Calculated properties

- the gas-phase silylation Co(EtCp)2 + SiH4 → Co(EtCp)(SiH3) + EtCpH, EtCpH: 1-ethylcyclopentadiene: PW6B95-D3(BJ)//ωB97X-D3(BJ) (remark: not checked against measurements) Δ‡H at 298 K (quartet path, vs. separated reactants) 168.3 kJ/mol
- Ga-Zn-O in the amorphous phase (Ga:Zn at. ratio 2:1), O atom (bonded to 2 Ga and 1 Zn; 3.71 Å from the defect) at interstitial H (charge +1; as a hydroxyl; nearest metals Ga at 2.3 Å, Zn at 2.6 Å, Zn at 2.6 Å, Ga at 3.0 Å and Zn at 3.3 Å): LAK on r2SCAN geometries (remark: such values missed their lab check; a learned potential made the glass) C_Q(¹⁷O) 4.18 MHz